DFT results

Crystal	Symmetry	System	Theory	Perpendicular strain ε_⊥ along the (0001) normal [%]
AlRbPH	P6_3mc	+1.5% biaxial strain in the (0001) plane	HSE06	-0.922
Hf5S3Se5Te2	P3m1	+4.5% biaxial strain in the (0001) plane	r2SCAN+D3(BJ)	-2.276
ordered InP0.2Sb0.8	R3m	-1.5% biaxial strain in the (0001) plane	r2SCAN	0.892
SnSi2	P3m1	+1.2% biaxial strain in the (0001) plane	r2SCAN	-0.492